Computed values

orthorhombic SnSc<sub>3</sub>Te<sub>2</sub> [Immm] | HSE06 | lowest optical phonon at the zone centre (negative if imaginary): 62.28 cm⁻¹
trigonal AlGa<sub>2</sub>In<sub>3</sub>As<sub>6</sub> [P3m1] | r²SCAN | lowest optical phonon at the zone centre (negative if imaginary): 32.15 cm⁻¹ | mean lattice thermal conductivity at 300 K: 15.36 W/(m K) | lattice thermal conductivity across the c axis at 300 K: 18.14 W/(m K) | mean lattice thermal conductivity at 300 K with a single isotope of each element: 15.46 W/(m K)
tetragonal IrCo<sub>3</sub>Nb<sub>4</sub> [I4/mmm], -4.5% uniaxial strain along [110], other dimensions held | GGA-PBEsol | lowest optical phonon at the zone centre (negative if imaginary): 58.80 cm⁻¹
δ-TaNO, -0.75% biaxial strain in the (001) plane | GGA-PBEsol | lowest optical phonon at the zone centre (negative if imaginary): 101.6 cm⁻¹ | mean electronic relative permittivity: 7.441 | long-wavelength refractive index (mean over directions): 2.728
rhombohedral In<sub>5</sub>NAs<sub>3</sub>Sb [R3m], at 2 GPa | r²SCAN | lowest optical phonon at the zone centre (negative if imaginary): 26.35 cm⁻¹
modified-fluorite RuO<sub>2</sub> | MACE-MPA-0 (machine-learned potential) | lowest optical phonon at the zone centre (negative if imaginary): 166.2 cm⁻¹
monoclinic ZnSbAs<sub>2</sub> [Cm] | GGA-PBEsol | lowest optical phonon at the zone centre (negative if imaginary): 52.27 cm⁻¹ | electron-phonon coupling constant λ: 0.843 | electrons' mean free path at 300 K: 5.156 nm
tetragonal Rh<sub>6</sub>TaHf [P4/mmm] | PET-OMat-S (machine-learned potential) | lowest optical phonon at the zone centre (negative if imaginary): 106.8 cm⁻¹
orthorhombic Zn<sub>3</sub>MgTe<sub>4</sub> [Pmm2] | r²SCAN | lowest optical phonon at the zone centre (negative if imaginary): 47.50 cm⁻¹ | mean lattice thermal conductivity at 300 K: 12.77 W/(m K) | mean lattice thermal conductivity at 300 K with a single isotope of each element: 13.18 W/(m K)
rhombohedral ZnCuSr<sub>2</sub> [R3m], +1.2% uniaxial strain along [11-20] | r²SCAN | lowest optical phonon at the zone centre (negative if imaginary): 63.41 cm⁻¹
orthorhombic ReTi<sub>2</sub>V<sub>9</sub> [Cmmm] | r²SCAN | lowest optical phonon at the zone centre (negative if imaginary): 135.0 cm⁻¹
beta-HfNBr | r²SCAN+D3(BJ) | lowest optical phonon at the zone centre (negative if imaginary): 83.45 cm⁻¹